| Compound | Case | Functional | Remark | La dissolution energy from hexagonal-phase La$_2$O$_3$, with monoclinic HfO$_2$ as by-product [eV per La] |
|---|---|---|---|---|
| free-standing Hf$_{0.5}$Zr$_{0.5}$O$_2$ slab (parent phase: tetragonal P42/nmc, orientation: (101), cation layers: 6) | indexed on a 3.6 × 3.6 × 5.2 Å cell, Hf and Zr in alternate planes, with 2 H2O taken up on each face, doped with 2 La for Hf and 1 O vacancy per 45 Å² cell, dopants in the middle layers | LDA on r²SCAN+rVV10 geometries | not checked against measurements; the doped film is only metastable | -0.055 |